With LDA on r²SCAN+rVV10 geometries, we obtain for a shorted Hf$_{0.5}$Zr$_{0.5}$O$_2$-based FeCAP (Pca21 phase, (111) orientation) with Rh(111) electrodes (6 cation planes thick, ordered alloy, fcc Rh strained to fit the film, abrupt single-domain model, polarization counted from cubic fluorite, with 1/2 O removed and 1/2 F added for each outermost cation at its top interface, polarized toward the top interface) (remark: not checked against measurements; includes any change in the interface's reconstruction) an energy change from the stoichiometric interface (relative to O2 and F2 at 0 K, uncorrected) of -0.26 eV per O replaced.

With PBEsol on r²SCAN+rVV10 geometries, we obtain for a shorted capacitor of polar (Pca21) Hf0.5Zr0.5O2 (001) between Si-ended CoSi2(001) electrodes (8 cation planes thick, ordered alloy, fluorite-type CoSi2 strained to fit the film, abrupt single-domain model, polarization counted from cubic fluorite, with 1/2 O removed and 1/2 N added for each outermost cation at its top interface, polarized toward the top interface) (remark: not checked against measurements; the electrode is strained by up to 5.1%; includes any change in the interface's reconstruction) an energy change from the stoichiometric interface (relative to O2 and N2 at 0 K, uncorrected) of 3.20 eV per O replaced.

Calculations on (001)-oriented polar orthorhombic Hf$_{0.5}$Zr$_{0.5}$O$_2$ (space group Pca2_1) between short-circuited tantalum-terminated TaN(111) electrodes (8 cation planes thick, ordered alloy, rock-salt TaN strained to fit the film, abrupt single-domain model, polarization counted from cubic fluorite, with 1/2 O removed and 1/2 F added for each outermost cation at its top interface, polarized away from the top interface) with PBEsol on r²SCAN+rVV10 geometries (remark: not checked against measurements; an electrode reconstructed in the reference capacitor; includes any change in the interface's reconstruction) yield an energy change from the stoichiometric interface (relative to O2 and F2 at 0 K, uncorrected) of 0.79 eV per O replaced.

Calculations on a short-circuited W(110)/ZrO$_2$(001)/W(110) capacitor with a polar Pca2_1 film (8 cation planes thick, electrodes of bcc tungsten strained to match the film, sharp single-domain model, polarization counted from cubic fluorite, 1/2 O removed and 1/2 N added for every outermost cation at the top interface, polarized toward the top interface) with PBEsol with a finer k-mesh on r²SCAN+rVV10 geometries (remark: not checked against measurements; includes any change in the interface's reconstruction) yield an energy change from the stoichiometric interface (relative to O2 and N2 at 0 K, uncorrected) of 1.80 eV per O replaced.